DFT results

YGa3 (R-3m); r2SCAN meta-GGA; lattice constant a: 6.246 Å; lattice constant c: 20.36 Å
SrCu (Pnma), Hf substituting for Sr (7-fold site), 1 in 16; HSE06 hybrid DFT; density of states within about 0.4 eV of the Fermi level: 0.524 states/eV per atom